| Crystal | Space group | System | Functional | Remark | Net magnetic moment [μB per atom] |
|---|---|---|---|---|---|
| triclinic PtMnS₄ | P1̄, no. 2 | - | r2SCAN+rVV10 | - | 0.00 |
| orthorhombic MoYO₃ | Pnma, no. 62 | - | GGA-PBEsol | not the ground state | 0.15 |
| trigonal Mn₂ZrO₆ | P3̄1m, no. 162 | at 5 gigapascals | GGA-PBEsol | not the ground state | 0.67 |
| tetragonal CuMn | P4/mmm, no. 123 | - | PBEsol+SOC | - | 0.01 |